Simulation summary

We ran r2SCAN+rVV10 on Tl3U3TiS8 (R-3m) and found that its m(U) is 2.26 μ_B and its m(Ti) is 1.03 μ_B.
When tetragonal RhGeO4 (I41md) is calculated with r2SCAN meta-GGA, the m(Rh) is 0.47 μ_B.
We ran r2SCAN meta-GGA on orthorhombic Hf3Co2Ir (Cmmm) and found that its m(Co) is 1.58 μ_B and its m(Ir) is 0.21 μ_B.
We ran r2SCAN+U on Pa3Pu2O9 (I-4m2) and found that its m(Pu) is 4.53 μ_B.
We ran r2SCAN meta-GGA on Ni5Pt (C2/m) and found that its m(Pt) is 0.32 μ_B.
When monoclinic CuFeCm2O6 (P21/c) is calculated with r2SCAN+U, the m(Cu) is -0.90 μ_B and the m(Fe) is 3.79 μ_B.
We ran r2SCAN meta-GGA on rhombohedral EuGa2As2O7 (R32) and found that its m(Eu) is 6.79 μ_B.
When orthorhombic ScZr3Co4 (Pmmm) is calculated with r2SCAN meta-GGA, the m(Sc) is -0.27 μ_B.
When rhombohedral RuNb3(PO4)6 (R3) is calculated with r2SCAN meta-GGA, the m(Ru) is 0.65 μ_B.
When tetragonal Rb4IrF10 (I4/m) is calculated with r2SCAN meta-GGA, the m(Ir) is 0.27 μ_B.
We ran r2SCAN+rVV10 on orthorhombic RbCeZnSe3 (Cmcm) and found that its m(Ce) is 1.01 μ_B.
When rhombohedral AgNi6S8 (R-3) is calculated with r2SCAN meta-GGA, the m(Ni) is 0.32 μ_B.
We ran r2SCAN+rVV10 on BaScAs (P4/nmm) and found that its m(Sc) is 0.56 μ_B and its m(As) is -0.04 μ_B.
We ran r2SCAN+U on Fr3NpF6 (C2/m) and found that its m(Np) is 3.44 μ_B.
We ran r2SCAN+U on tetragonal NiNbO4 (I41md) and found that its m(Ni) is 1.13 μ_B and its m(Nb) is 0.03 μ_B.
When CsNaPaCl6 (P-31c) is calculated with r2SCAN+rVV10, the m(Pa) is 0.93 μ_B.